First-principles data

Within r²SCAN, CuAu-ordered Al0.5Ga0.5As (space group P-4m2, no. 115) is found to have an energy of mixing ΔE_mix (reference states: AlAs and GaAs, both in space group F-43m) of 3.522 meV per atom.